Calculated properties

Na-Sc co-doped wurtzite ZnO with 8.33% Na and 8.33% Sc on the cation sites, cell and ions relaxed to zero stress, single Zn₄₀Na₄Sc₄O₄₈ SQS cell | DFT-LDA (remark: not checked against measurements) | ε⊥^S (static, E ⊥ c): 9.00 | static dielectric tensor component ε33 at fixed strain: 10.56